Simulation summary

| crystal | space group | system | functional | remark | equilibrium Ea for P-vacancy-assisted diffusion from the ground-state site, Mo-rich [eV] | equilibrium activation energy Q for diffusion via P vacancies in the P-rich limit, measured from its lowest-energy site [eV] |
|---|---|---|---|---|---|---|
| MoP | P-6m2 | Cd in solid solution, rich limits from the elemental reference phases or the onset of spontaneous vacancy formation, neglecting secondary compound phases | RPBE on r²SCAN geometries | the same calculation in r2SCAN missed its lab check | 3.19 | 5.89 |